DFT results

[PBEsol] Co2Ni3Si10 [R-3m], +1.6% biaxial strain in the (0001) plane: strain normal to the (0001) plane = -1.036 %
[PBEsol] magnesium sulfide (MgS) [P6_3mc, #186], +3% biaxial strain in the (0001) plane: strain normal to the (0001) plane = -2.688 %
[PBEsol] LiCAF (LiCAF), -0.75% biaxial strain in the (0001) plane: strain normal to the (0001) plane = 0.740 %
[PBE] CoNi3Si4 [R3, #146], +1% biaxial strain in the (0001) plane: strain normal to the (0001) plane = -0.914 %
[PBE+D3(BJ)] Au2AgIn2 [P3m1, #156], +4.5% biaxial strain in the (0001) plane: strain normal to the (0001) plane = -7.721 %
[PBE] ordered Na0.5Li0.5Ta0.5Nb0.5O3 [R3, #146], +3.6% biaxial strain in the (0001) plane: strain normal to the (0001) plane = -1.593 %
[PBEsol] Pd4Ni3 [R-3m, #166], +2% biaxial strain in the (0001) plane: strain normal to the (0001) plane = -1.532 %
[PBEsol] Sn3Se2Te [P-3m1, #164], -0.75% biaxial strain in the (0001) plane: strain normal to the (0001) plane = 0.835 %
[PBEsol] NaLiS2 [P3m1], +1.5% biaxial strain in the (0001) plane: strain normal to the (0001) plane = -0.484 %
[r2SCAN+D3(BJ)] Mo3ReS8 [P-6m2, #187], -3.6% biaxial strain in the (0001) plane: strain normal to the (0001) plane = 2.166 %
[PBE] ordered Ga0.5Al1.5S3 [R3, #146], -0.8% biaxial strain in the (0001) plane: strain normal to the (0001) plane = 0.477 %
[PBE+D3(BJ)] Hg2Sb2Te5 [P-3m1, #164], +2% biaxial strain in the (0001) plane: strain normal to the (0001) plane = -2.688 %